Task: estimate the transition-state theory on r²SCAN+rVV10 result for one CO2 molecule in a-SiO2 (at one supercell's bottleneck, ringed by 9 Si and 9 O atoms and centred 2.19 Å from the nearest atom of the empty host, with a closest C–O contact of 2.53 Å) (remark: not checked against measurements; a learned potential made the glass; may hold only below about 10^4 Pa; uncertain by an order of magnitude or more; a real film may be far more permeable).
Answer: log10 of the permeability in mol/(m s Pa) (that cell's, dilute gas, 25 °C) -27.8